formula, symmetry, system, measured, theory, calculated band-gap energy [eV]
hexagonal SnPbSe2, "P6_3mc, no. 186", -, -, BEEF-vdW, 0.87
cubic TiPtSi, "F-43m, no. 216", -, -, DFT-HSE06, 1.70
tetragonal Ti4CN, "I-4m2, no. 119", -, -, DFT-PBEsol, 0.00
Lu4Ir2AgAuC2, I4/mmm, +2.25% shear strain between [100] and [001], -, DFT-HSE06, 0.00
trigonal ordered Sc1.5Ga0.5YN3, "P3m1, no. 156", -, -, DFT-HSE06, 2.27
rutile-type ZrO2, P42/mnm, -, ZrO2 (phase not stated): band gap 5.7 eV (approximate), DFT-HSE06, 5.25
trigonal Y3PSe2, "P-3m1, no. 164", at the lattice parameters of Y3PS2, -, DFT-HSE06, 0.00
CdHgSeTe, Pm, -0.8% uniaxial strain along [001], -, N12, 0.00
CdSbO2F, P21/m, -0.5% biaxial strain in the (100) plane, -, HSE06+D3(BJ), 3.13
trigonal CsMgRhCl6, "P312, no. 149", -, -, evGW0@PBEsol, 4.45
Hf2InAlC, P4/mmm, -, -, DFT-HSE06, 0.00
tetragonal Sc6CoNi3Zn2, "I4mm, no. 107", -, -, DFT-HSE06, 0.00
rhombohedral Cs2KInCl6, "R-3, no. 148", -, -, DFT-HSE06, 5.10
Hg5Se4Te, R3m, -2.4% uniaxial strain along [0001], -, DFT-r2SCAN, 0.00
orthorhombic V2Ni2PtPd, "Pmm2, no. 25", -, -, OFR2, 0.00
hexagonal ScZrAg4Ga2, "P-6m2, no. 187", -, -, DFT (LDA), 0.00
ZnBiInS4, Imma, -, -, DD-r2SCANH, 1.44
orthorhombic Ge3C, "Imm2, no. 44", -, -, r2SCAN+SOC, 0.00
triclinic TaMo5, "P-1, no. 2", -, -, SOGGA, 0.00
trigonal BaZrV2O8, "P-3m1, no. 164", -, -, DSH, 6.24
TaNbMo8, Cmmm, -1% biaxial strain in the (001) plane, -, DFT (LDA), 0.00
orthorhombic LaBiAl2O6, "Imm2, no. 44", "+3% strain along the [100] axis, no transverse cell relaxation", -, RS-DDH+SOC, 4.77
cubic LiNbCu4, "F-43m, no. 216", -, -, DFT-HSE06, 0.00
rhombohedral zinc hexafluorozirconate (ZnZrF6), "R-3, no. 148", "+1.6% strain along the [0001] axis, no transverse cell relaxation", -, DFT-PBEsol, 6.33